Computed values

crystal & space group & system & functional & remark & result \\
\hline
CeAlSn & I41md & -0.8% biaxial strain in the (001) plane & GGA-PBEsol & doubtful & D(E) averaged from about 0.2 eV below to about 0.2 eV above E$_{F}$ 2.530 states/eV per atom \\
Ag$_{5}$CuBi$_{2}$ intermetallic & No. 6 & - & GGA-PBEsol & - & mean atomic volume 19.1 A^3/atom \\
TaW3Mo3 & Cm & - & SevenNet-0 (machine-learned potential) & without LO-TO splitting & highest-frequency Γ mode without LO–TO splitting 176 cm⁻¹ \\
NbMo$_{3}$ intermetallic & No. 123 & - & r²SCAN & - & calculated bandgap 0.00 eV \\
spinel CdIn2Se4 & Fd-3m & +1.6% uniaxial strain along [111] & GGA-PBE & - & energy relative to the unstrained structure 1.378 meV atom⁻¹; stress along the uniaxial loading direction (positive for tension) 1.081 GPa \\
MoWTe$_{4}$ (molybdenum tungsten telluride) & No. 12 & +1.2% [010] uniaxial strain & LDA & - & directional harmonic mean hole mass ⟨1/m$_{h}$*⟩⁻¹ 1.288 m0 \\
Ni4SiGe3 & Pm & +1% biaxial strain in the (001) plane & GGA-PBEsol & - & D(E) averaged from about 0.2 eV below to about 0.2 eV above E$_{F}$ 0.281 states/eV per atom; energy relative to the unstrained structure 1.904 meV atom⁻¹; mean in-plane stress σ$_{∥}$ (positive = tensile) 2.385 GPa \\
cubic K$_{3}$Sb & - & at 3 gigapascals & PBE+D3 & doubtful & directional harmonic mean hole mass ⟨1/m$_{h}$*⟩⁻¹ 0.921 m0 \\